First-principles data

formula; space group; theory; remark; result
SiBrCl; Cc; r²SCAN + spin-orbit coupling; -; "valence-band spin splitting Δ_v 0.00 meV; conduction-band spin splitting Δ_c 0.00 meV"
YCo3Si2; Imma; r2SCAN meta-GGA; metallic, and in good metals electrons carry most of the heat; "Pugh ratio (K/G) 1.54; P-wave velocity V_P 7.13 km s⁻¹; transverse speed of sound 4.20 km s⁻¹; mean acoustic wave velocity 4.66 km s⁻¹; characteristic Debye temperature Θ 585 K; amorphous limit of the lattice thermal conductivity 1.5 W/m·K"
CoCrWO6; P42nm; r²SCAN+U; -; energy separation to the next valence band of the same spin 0.42 eV
C8H6O2; P21/c; HSE06 hybrid DFT; -; calculated band gap 3.96 eV
La2RuAg; P4/mmm; r2SCAN meta-GGA; -; "Ru quadrupolar coupling magnitude 8.94 MHz; highest ν_NQR(Ru) 2.68 MHz; electric field gradient V_zz at Ag 1.85 ×10²¹ V/m²; Ag-site field-gradient asymmetry parameter 0.00"
Mg8Au2In; C2/m; r2SCAN meta-GGA; -; "interband ε_2 at 3 eV 5.5; interband ε_2 at 5 eV 1.4"
Zn2InVO6; C2/c; r²SCAN + spin-orbit coupling; -; "valence-band spin splitting Δ_v 0.00 meV; α (VB spin splitting) 0.00 eV Å; conduction-band spin splitting Δ_c 0.00 meV; conduction-band spin-splitting coefficient α 0.00 eV Å"
Ba8Sr2Zn; Immm; r2SCAN meta-GGA; -; E_f -0.02 eV per atom
Sr2Ag2IrO6; C2/m; r2SCAN meta-GGA; -; "ΔE_hull 102 meV per atom; cohesive energy per atom 4.49 eV per atom; ρ_calc 5.70 g/cm³; formation enthalpy with spin-orbit coupling -1.452 eV per atom"
TiCuZnIn; Pmmm; r2SCAN meta-GGA; -; bulk modulus B 109 GPa
C2H8Cl2CuN4; C2/c; r²SCAN+rVV10; -; bulk modulus B 16 GPa
simple cubic antimony; -; r²SCAN+rVV10; -; "orbital-resolved DOS at E_F for Sb 5s (eV⁻¹ per Sb atom) 0.056; orbital-resolved DOS at E_F for Sb 5p (eV⁻¹ per Sb atom) 0.39"